Calculated properties

LC-ωPBE-D3(BJ)/SMD//B3LYP-D4 run on Ge–N bond breaking by acid (H3O⁺) hydrolysis at an oxidized germanium nitride surface in water (cluster model: GeF3-NH2), 3 further explicit waters, etchant at 1 mol/L, associative path (remark: this method missed its lab check) finished: G_rel of the reactant complex (RC) at 25 °C, with the infinitely separated reactants set to zero = 37.0 kJ/mol, activation free energy from the separated reactants to the first transition state (Ge–O bond formation) at 25 °C = 39.0 kJ/mol, ΔG for forming the first intermediate, an adduct, from the separate reactants at 25 °C = 17.9 kJ/mol, Gibbs free energy of the second intermediate (adduct) relative to the separated reactants at 25 °C = -25.0 kJ/mol, free energy of the Ge–O bond-forming transition state TS3 relative to the isolated reactants at 25 °C = -11.2 kJ/mol, G_rel of the 3rd intermediate (adduct, T = 25 °C, zero at isolated reactants) = -64.1 kJ/mol
LC-ωPBE-D3(BJ)/SMD//B3LYP-D4 run on reaction of GeCl(OH)2–OGeH3 (model compound for GeO2) with HF and the H3O⁺ ion that cleaves the Ge–O linkage in water, 3 further explicit waters, etchant at 1 mol/L, its parts already together, associative path (remark: this method missed its lab check) finished: G_rel of the reactant complex (RC) at 25 °C, with the infinitely separated reactants set to zero = 21.7 kJ/mol
ωB97M-V/SMD//B3LYP-D4 run on reaction SiF3-SiH2BH3⁻ + OH⁻ in water that cleaves the Si-Si bond (cluster model of B-doped silicon), 3 further explicit waters, etchant at 1 mol/L, associative path (remark: this method missed its lab check; continuum solvation is poor at so high a charge) finished: G_rel of the reactant complex (RC) at 25 °C, with the infinitely separated reactants set to zero = 35.4 kJ/mol, ΔG_IM relative to the sum of the isolated reactants (adduct intermediate, T = 25 °C) = -31.3 kJ/mol, TS2 free energy referenced to the infinitely separated reactants (Si–Si bond rupture and H transfer, 25 °C) = 93.5 kJ/mol, ΔG(separated reactants → product complex) at 25 °C = -155.2 kJ/mol
ωB97M-V/C-PCM//B3LYP-D4 run on aqueous reaction Si(OH)3-CH3 + H2O (Si–C cleavage, low-k organosilicate cluster model), 2 further explicit waters, in pure water, direct path with no adduct (remark: this method missed its lab check) finished: G_rel of the reactant complex (RC) at 25 °C, with the infinitely separated reactants set to zero = 9.5 kJ/mol, Gibbs free energy of activation from the separated reactants, Si–O forming, Si–C breaking, 3 H transferred, T = 25 °C = 222.8 kJ/mol, ΔG(separated reactants → product complex) at 25 °C = -74.8 kJ/mol
DLPNO-CCSD(T)/CBS//B3LYP-D4 plus ωB97M-V/SMD solvation run on the aqueous cleavage of the Ge-N bond of GeF3-NH2 (a cluster model of the oxidised surface of a nitride of Ge) by HF, 3 further explicit waters, etchant at 1 mol/L, associative path (remark: this method missed its lab check) finished: G_rel of the reactant complex (RC) at 25 °C, with the infinitely separated reactants set to zero = 32.1 kJ/mol, ΔG for forming the first intermediate, an adduct, from the separate reactants at 25 °C = -4.9 kJ/mol, ΔG‡ of TS2 (2 H transfers) measured from the separated reactants at 25 °C = 0.7 kJ/mol, Gibbs free energy of the second intermediate (adduct) relative to the separated reactants at 25 °C = -34.7 kJ/mol, free energy of the Ge–O bond-forming transition state TS3 relative to the isolated reactants at 25 °C = -25.5 kJ/mol, G_rel of the 3rd intermediate (adduct, T = 25 °C, zero at isolated reactants) = -76.2 kJ/mol
LC-ωPBE-D3(BJ)/SMD//B3LYP-D4 run on hydrolytic Si-O bond cleavage in SiH(SiH3)2-OH, representing silicon, by water in water, 3 further explicit waters, in pure water, associative path (remark: this method missed its lab check) finished: G_rel of the reactant complex (RC) at 25 °C, with the infinitely separated reactants set to zero = 10.9 kJ/mol, ΔG for forming the first intermediate, an adduct, from the separate reactants at 25 °C = 97.4 kJ/mol, Gibbs free energy of the second intermediate (adduct) relative to the separated reactants at 25 °C = 86.9 kJ/mol, ΔG(TS3, Si–O cleavage) vs. separated reactants at 25 °C = 89.5 kJ/mol, ΔG(separated reactants → product complex) at 25 °C = 11.3 kJ/mol
LC-ωPBE-D3(BJ)/SMD//B3LYP-D4 run on breaking of the Si-O bond in SiF3-OAl(OH)3⁻ by H3PO4 in aqueous solution, with the anion as a cluster model of a silicate of Al, 3 further explicit waters, etchant at 1 mol/L, associative path (remark: this method missed its lab check; includes the metal's uptake of water; the metal may hold too few waters; forms with a further bridge, which can be much lower, were left out) finished: G_rel of the reactant complex (RC) at 25 °C, with the infinitely separated reactants set to zero = -11.3 kJ/mol, activation free energy from the separated reactants to the first transition state (Si–O bond formation) at 25 °C = 11.2 kJ/mol, ΔG for forming the first intermediate, an adduct, from the separate reactants at 25 °C = -6.8 kJ/mol, Gibbs free energy of the second intermediate (adduct) relative to the separated reactants at 25 °C = 9.5 kJ/mol, free energy of the Si–O bond-forming transition state TS3 relative to the isolated reactants at 25 °C = 16.3 kJ/mol, G_rel of the 3rd intermediate (adduct, T = 25 °C, zero at isolated reactants) = -11.4 kJ/mol
r²SCAN-D4/SMD//B3LYP-D4 run on aqueous Si-H bond oxidation of SiH3-H by H2O2 (with HF), 3 further explicit waters, etchant at 1 mol/L, its parts already together, one-step oxidation (remark: this method missed its lab check) finished: G_rel of the reactant complex (RC) at 25 °C, with the infinitely separated reactants set to zero = 24.9 kJ/mol, G_TS − ΣG(isolated reactants) (25 °C, Si-O and H-O formed, Si-H and O-O cleaved, 4 H transferred) = 98.9 kJ/mol, ΔG(separated reactants → product complex) at 25 °C = -402.6 kJ/mol
LC-ωPBE-D3(BJ)/SMD//B3LYP-D4 run on wet-etch step in which H3PO4 in water breaks the Ga-N bond of the GaN cluster model GaCl2(H2O)-NHGa(OH)2(H2O), 3 further explicit waters, etchant at 1 mol/L, a path on which the metal first binds the new group (remark: this method missed its lab check; includes the metal's uptake of water; the metal may hold too few waters; forms with a further bridge, which can be much lower, were left out) finished: G_rel of the reactant complex (RC) at 25 °C, with the infinitely separated reactants set to zero = -8.7 kJ/mol, activation free energy from the separated reactants to the first transition state (Ga–O bond formation) at 25 °C = 14.2 kJ/mol, G(intermediate) − G(separated reactants) at 25 °C (bond intact, new non-aqua ligand on the metal) = -22.8 kJ/mol, ΔG of TS2 vs. separated reactants (Ga–N cleavage, 25 °C) = 42.6 kJ/mol, ΔG(separated reactants → product complex) at 25 °C = -45.4 kJ/mol
r²SCAN-D4/SMD//B3LYP-D4 run on the aqueous cleavage of the In-P bond of In(OH)2(H2O)-PH2 (a cluster model of InP) by water, 6 further explicit waters, in pure water, hydrolysis (remark: this method missed its lab check; includes the metal's uptake of water; the metal may hold too few waters) finished: G_rel of the reactant complex (RC) at 25 °C, with the infinitely separated reactants set to zero = -32.4 kJ/mol, ΔG‡ of the first step (H transfer) measured from the separated reactants at 25 °C = 51.8 kJ/mol, G(intermediate) − G(separated reactants) at 25 °C (bond intact, no new metal-bound group other than water) = 2.0 kJ/mol, ΔG(separated reactants → product complex) at 25 °C = 0.9 kJ/mol
DLPNO-CCSD(T)/CBS//B3LYP-D4 plus ωB97M-V/SMD solvation run on silicon oxidation by aqueous H2O2 in the cluster approximation (Si-Si bond of SiH2(SiH3)-SiH3), 1 further explicit water, etchant at 1 mol/L, multistep oxidation (remark: this method missed its lab check) finished: G_rel of the reactant complex (RC) at 25 °C, with the infinitely separated reactants set to zero = 27.8 kJ/mol, activation free energy from the separated reactants to the first transition state (Si–O bond formation) at 25 °C = 149.1 kJ/mol, ΔG (separated reactants → intermediate, bond uncleaved, T = 25 °C) = 144.8 kJ/mol, TS2 free energy at 25 °C referenced to infinitely separated reactants (Si-O bond making, Si-Si and O-O bond breaking) = 147.7 kJ/mol, ΔG(separated reactants → product complex) at 25 °C = -473.6 kJ/mol
r²SCAN-D4/SMD//B3LYP-D4 run on aqueous-phase Si–H hydrolysis by H2O in the SiH(SiH3)F-H cluster model of Si, 3 further explicit waters, in pure water, associative path (remark: this method missed its lab check) finished: G_rel of the reactant complex (RC) at 25 °C, with the infinitely separated reactants set to zero = 17.7 kJ/mol, ΔG_IM relative to the sum of the isolated reactants (adduct intermediate, T = 25 °C) = 53.1 kJ/mol, G(TS2) − G(separated reactants) for the Si–H bond-breaking and H-transfer step at 25 °C = 49.7 kJ/mol, ΔG(separated reactants → product complex) at 25 °C = -73.2 kJ/mol